indium monophosphide (InP) (space group No. 216), Be on In's site at the P core of the perfect 60° dislocation, Burgers vector 1/2⟨110⟩, line along ⟨110⟩, glide plane (111), core structure: glide set, with a 5/7 ring and a single period, one defect per 16.7 Å of line
functional: r²SCAN
distance from Be to its nearest atom (at the core, charge +1): 2.14 Å
Löwdin charge of Be (at the core, charge +1): 1.38 e
distance of its best site from the core's centre (charge +1): 3.1 Å
excess Voronoi volume of its best site in the clean core (charge +1): -4.9 %